compound, space group, system, method, remark, result
monoclinic IGZO, No. 10, "interstitial F atom paired with F on the O site, cation-ordered structure, lowest-energy configuration for each charge state", DD-r2SCAN, the supercell may bias an open shell's anisotropy; not checked against measurements, "lowest principal value of the elastic dipole (positive if it expands the crystal) (charge +1, Fermi level at the valence band top) 12.4 eV; middle principal value of the elastic dipole (positive if it expands the crystal) (charge +1, Fermi level at the valence band top) 14.6 eV; highest principal value of the elastic dipole (positive if it expands the crystal) (charge +1, Fermi level at the valence band top) 17.8 eV"
"AlMe2(OiPr) adsorbed on dried amorphous SiO2, with strained, exposed Si and 1.4 free OH per nm²", -, "coverage 0.69 per nm², intact", r2SCAN+rVV10, "this method missed its lab check; one small patch, and a learned potential made the glass; counts from the monomer, though the vapour can be largely dimers; the surface is metastable, as it has a lower form; at best metastable, as a reacted form is lower in r2SCAN+rVV10", adsorption energy (negative if bound) -2.39 eV